First-principles data

O₁₂Re₃U in Im3̄m was studied in MACE-MPA-0 (machine-learned potential) (remark: doubtful: the cell and its end members may not have kept one structure), where its ΔE_mix vs. Pm3̄m UO₃ and Pm3̄m ReO₃ equals 79.53 meV atom⁻¹.